Crystal; Space group; Case; Theory; Remark; Result
Ag₃Au₂; C2/m, monoclinic; -; r2SCAN; -; electronic density of states near the Fermi level (within about 0.2 eV) 0.242 states/eV per atom
PtPd2; P-3m1; +1% biaxial strain in the (0001) plane; HSE12s; -; "electronic density of states near the Fermi level (within about 0.2 eV) 1.217 states/eV per atom; mean Fermi speed 3.940 10⁵ m/s; strain energy 1.776 meV atom⁻¹; avg. in-plane stress (+ = tension) 2.375 GPa"
Ge₃O₄; P2₁/c, monoclinic; -; optB86b-vdW; -; calculated band gap E_g 2.69 eV
In₂MgSeSTe₂; P1, triclinic; -; HSE06; doubtful: it includes the strain energy of another functional's geometry; MgIn₂Se₂Te₂–MgIn₂S₂Te₂ mixing energy (C2 endmembers as reference) 0.149 meV atom⁻¹
In₂BP₃; I4̄m2, tetragonal; -1.5% uniaxial strain along [001]; r2SCAN; without LO-TO splitting; top zone-centre optical mode 614 cm^-1
SnGeO4; Pmmm; +1.5% uniaxial strain along [100]; PBEsol; -; "strain energy 2.373 meV atom⁻¹; uniaxial normal stress (compression negative) 4.619 GPa"
Rb₆Fr₂Te₃Se; Fmm2, orthorhombic; -; HSE06; -; calculated band gap E_g 2.33 eV
YHf2B6; P6/mmm; -; WC; -; heat of formation -0.91 eV per atom